Calculated properties

Formula  System  Method  Remark  Vacuum level with the adsorbate relative to that of the adsorbate-free surface [eV]
pristine (-111) facet of m-HfO2  reacted MeSH (split into CH3S (on Hf) and H (on O)), surface coverage 0.76 nm⁻²  r²SCAN on r²SCAN+rVV10 geometries  other products may be lower  -0.27
Si3N4(0001) (β phase, NH2: 6.0 nm⁻², NH: 6.0 nm⁻²)  intact adsorbed 2,2,6,6-tetramethyl-3,5-heptanedione (enol), surface coverage 0.67 nm⁻²  r²SCAN on r²SCAN+rVV10 geometries  -  -0.08
clean GaAs(110) slab  reacted XeF2 (split into Xe (with no bond to the surface), F (on Ga) and F (on As)), surface coverage 0.74 nm⁻²  r²SCAN on r²SCAN+rVV10 geometries  other products may be lower  0.20
hydroxylated wurtzite ZnO(0001), with 5.6 bridging OH per nm²  adsorbed atomic O, coverage 0.92 per nm²  r²SCAN on r²SCAN+rVV10 geometries  the slab has an unscreened polarization field; a bond of the surface opens  0.82